Calculations on the gas-phase dissociation Ru(CO)4(NMe3)⁻ (in loosely held pieces) → Ru(CO)3(NMe3)⁻ + CO with ωB97M-V//ωB97X-D3(BJ) (remark: not checked against measurements) yield a dissociation energy at 0 K of 1.41 eV. Calculations on substitutional Mo on the Pt site in freestanding 1T-PtSe2 monolayer with HSE06 (remark: such values missed their lab check) yield a (+1/0) donor level above the valence band of 0.38 eV, a (+1/0) donor level below the conduction band of 1.60 eV, an ε(+1/0) − E_vac of -5.76 eV, a (0/-1) acceptor level above the valence band of 1.20 eV, a (0/-1) acceptor level below the conduction band of 0.78 eV and an ε(0/-1) − E_vac of -4.94 eV. Calculations on a neutral Mn atom interacting with a neutral Kr atom in vacuum (lowest state found, E(AB) − E(A) − E(B)) with scalar-relativistic PBE0 (remark: not checked against measurements) yield an energy relative to the separated atoms at R = 0.25 Å of 9365.1 eV, an energy relative to the separated atoms at R = 0.3 Å of 6166.7 eV, an energy relative to the separated atoms at R = 0.35 Å of 4184.7 eV, an energy relative to the separated atoms at R = 0.4 Å of 2851.8 eV, an energy relative to the separated atoms at R = 0.45 Å of 2016.2 eV and an energy relative to the separated atoms at R = 0.5 Å of 1476.2 eV. With unimolecular rate theory on ωB97M(2)//PBE0-D3(BJ), we obtain for gaseous CHCCHCCHCHO (10 Pa in N2 diluent (100 Pa)) (remark: the same calculation in ωB97M-V missed its lab check on main-group rates; faster routes may be missing) a log k upper limit (base 10, k in s⁻¹) for total one-step unimolecular decomposition at 100 °C of -22.3, a log k upper limit (base 10, k in s⁻¹) for total one-step unimolecular decomposition at 200 °C of -13.6, a log k upper limit (base 10, k in s⁻¹) for total one-step unimolecular decomposition at 300 °C of -7.8, a log k upper limit (base 10, k in s⁻¹) for total one-step unimolecular decomposition at 400 °C of -3.9 and a temperature for an upper-limit total one-step unimolecular decomposition rate of 0.01 s⁻¹ of 465 °C. With PBEsol, we obtain for pseudomorphic Ti on Os(0001) (remark: the same calculation in r2SCAN+rVV10 missed its lab check on wetting) a differential formation energy per atom of monolayer 1, unstrained bulk metal reference (wetting if negative) of -0.48 eV, a layer-resolved formation energy per atom, ML 2, relative to unstrained bulk metal of 0.03 eV, a layer-resolved formation energy per atom, ML 3, relative to unstrained bulk metal of 0.15 eV, a surface energy change Δγ at 1 ML, with the film metal referenced to its bulk of -1.20 J m-2, a −E_ads per atom for the first monolayer, relative to free atoms (positive = bound) of 6.31 eV and a burial energy per atom of the first monolayer, below the substrate's top layer of -0.19 eV. Calculations on Si vacancy in HfSi2 (Cmcm) (the 4c Si site whose nearest neighbor is Si at 2.58 Å) with RPBE + dilute-defect thermodynamics (remark: not checked against measurements) yield an effective defect formation energy in the stoichiometric compound at low temperature of 1.20 eV. With LAK on r2SCAN geometries, we obtain for an O atom (bonded to 2 In, 1 Ga and 1 Zn; 3.40 Å from the defect) at interstitial H (charge -1; as a hydroxyl; nearest metals Zn at 2.5 Å, In at 2.6 Å, Zn at 2.6 Å, Zn at 2.9 Å and Zn at 3.0 Å) in amorphous mixed oxide of indium, gallium and zinc in the atomic proportions 1:1:2 (remark: such values missed their lab check; a learned potential made the glass; it may ionize in a larger cell; metals trap two of the electrons, and in HSE06 such forms are almost never as stable as charge +1; includes a lasting rearrangement of the glass; the sign means little, as η is near 1) a ¹⁷O quadrupolar coupling constant C_Q of -3.14 MHz. With r2SCAN+rVV10, we obtain for an unsupported 12-cation-layer (101) slab cleaved from ferroelectric o-Hf0.5Zr0.5O2 (Pca21) (polar axis along c, alternating Hf and Zr planes, clean surfaces) (remark: not checked against measurements; it may have no barrier to the lower form; only metastable) an effective coordination number in cation layer 7, counted from the positively polarized surface of 6.5, an effective coordination number in cation layer 8, counted from the positively polarized surface of 6.4, an effective coordination number in cation layer 9, counted from the positively polarized surface of 6.4, an effective coordination number in cation layer 10, counted from the positively polarized surface of 6.4, an effective coordination number in cation layer 11, counted from the positively polarized surface of 6.1 and an effective coordination number in cation layer 12, counted from the positively polarized surface of 4.8.